Computed values

* triclinic C15H13NO2 (#2): DFT-HSE06 calculated min. direct gap 2.26 eV, calculated band gap with SOC 2.22 eV
* Cs2HgBr (Cmcm): r2SCAN+rVV10 reflectivity for light of wavelength 450 nm 7 %, reflectivity for light of wavelength 550 nm 10 %, reflectivity for light of wavelength 633 nm 16 %, reflectivity for light of wavelength 650 nm 17 %
* tetragonal TlCuF4 (#140): DFT-r2SCAN magnetic moment on the thallium atom -0.08 μB, magnetic moment on the copper atom 0.68 μB
* cubic CsPm3F10 (#225): DFT-HSE06 (remark: 4f levels left out) calculated band gap 9.1 eV
* tetragonal Ba4InP4 (#137): r2SCAN+rVV10 C11 61.4 GPa, C12 38.5 GPa, C13 31.3 GPa, C33 61.7 GPa, C44 16.5 GPa, C66 24.8 GPa
* tetragonal Hf4Co (#87): DFT-r2SCAN formation energy from the elements -0.1 eV atom⁻¹
* Ba2SnTeS5 (Cmc21): r2SCAN+rVV10 Ba 5d projected DOS at the Fermi level (states/eV per Ba atom) 0.023, Sn 5s projected DOS at the Fermi level (states/eV per Sn atom) 0.13, Sn 5p projected DOS at the Fermi level (states/eV per Sn atom) 0.11, Te 5s projected DOS at the Fermi level (states/eV per Te atom) 0.007, Te 5p projected DOS at the Fermi level (states/eV per Te atom) 0.24, S 3p projected DOS at the Fermi level (states/eV per S atom) 0.072
* AuIrBr4 (C2/c), 193Ir Mössbauer spectrum: r2SCAN+rVV10 isomer shift (IS) at the Ir site relative to Ir metal -1.75 mm/s
* orthorhombic LaIrPt (#74): DFT-r2SCAN hyperbolic bandwidth 0.00 eV, interband ε2 averaged over 800–2500 nm 36
* tetragonal MgTiPd6 (#123): DFT-r2SCAN (remark: metallic, and in good metals electrons carry most of the heat) ratio of bulk to shear moduli (K/G) 2.68, vl 4.99 km s⁻¹, transverse wave speed cT 2.49 km s⁻¹, average sound speed v_avg 2.79 km s⁻¹, Debye temperature (ΘD) 337 K, κL,min 0.91 W/m-K
* tetragonal Rb3Sn2I5Cl2 (#139): r2SCAN+rVV10 first-neighbor distance r(Sn–Cl) 2.65 Å, first-neighbor distance r(Sn–I) 3.09 Å, first-neighbor distance r(Rb–Cl) 3.14 Å, first-neighbor distance r(Rb–I) 3.78 Å
* B2 neptunium arsenide: DFT-r2SCAN interband contribution to ε2 at 3 eV 12, interband contribution to ε2 at 5 eV 10